Simulation summary

rev-vdW-DF2//r2SCAN+rVV10 gives dicarbonyl(methylcyclopentadienyl)(nitrosyl)molybdenum adsorbed on a full inhibitor layer of aniline (bound by aniline → C6H6N* + ½ H2; 2.0 per nm²) on bare W(110) (1.48 nm² cell) (remark: not checked against measurements) a molecular adsorption energy (negative if bound) of -3.47 eV. optB88-vdW//r2SCAN+rVV10 gives (1-ethyl-1,4-cyclohexadiene)(ethylbenzene)ruthenium adsorbed on a full inhibitor layer of acetic acid (bound by AcOH + OH* → C2H3O2* + H2O; 3.4 per nm²) on non-crystalline SiO2 with 4.1 surface OH groups per square nanometer (1.45 nm² supercell) (remark: not checked against measurements; one patch of a glass that a learned potential made; the slab has a lower form) a molecular adsorption energy (negative if bound) of -1.08 eV. HSE06-D3(BJ)//r2SCAN+rVV10 gives bis(ethylcyclopentadienyl)ruthenium adsorbed on a full inhibitor layer of butanethiol (bound by BuSH + OH* → C4H9S* + H2O; 3.3 per nm²) on non-crystalline HfO2 with 6.7 surface OH groups per square nanometer (1.19 nm² supercell) (remark: not checked against measurements; one patch of a glass that a learned potential made) a molecular adsorption energy (negative if bound) of -0.83 eV. optB88-vdW//r2SCAN+rVV10 predicts that bis(ethylcyclopentadienyl)ruthenium adsorbed on a full inhibitor layer of acetic acid (bound by AcOH + OH* → C2H3O2* + H2O; 5.4 per nm²), less one molecule per cell, on amorphous Al2O3 with 7.2 OH per nm² (1.11 nm² cell) (remark: not checked against measurements; includes a rearrangement of the surface; one patch of a glass that a learned potential made; the reference layer relaxed to a lower form; the slab has a lower form) has a molecular adsorption energy (negative if bound) of -1.16 eV. optB88-vdW//r2SCAN+rVV10 gives Mo(CO)6 adsorbed on β-Si3N4(0001) with 6.0 Cl and 6.0 NH per nm² (1.50 nm² cell) (remark: not checked against measurements) a molecular adsorption energy (negative if bound) of -0.48 eV. r2SCAN+rVV10 gives HfCl4 adsorbed on a full inhibitor layer of 1,2,4-triazole (bound by triazole → C2H3N3*; 3.8 per nm²), less one molecule per cell, on bare Ru(0001) (1.57 nm² cell) (remark: not checked against measurements) a molecular adsorption energy (negative if bound) of -2.81 eV. optB88-vdW//r2SCAN+rVV10 predicts that N,N-dimethylaniline adsorbed on bare TiN(100) (1.16 nm² cell) (remark: not checked against measurements) has a molecular adsorption energy (negative if bound) of -1.41 eV. optB88-vdW//r2SCAN+rVV10 predicts that triethylaluminium adsorbed on clean Mo(110) (1.12 nm² supercell) (remark: not checked against measurements) has a molecular adsorption energy (negative if bound) of -2.19 eV.